First-principles data

According to DFT (r2SCAN), the CoTiGe<sub>2</sub> (100) surface (#129) (3.7 Å film) has a vacuum work function of 4.61 eV.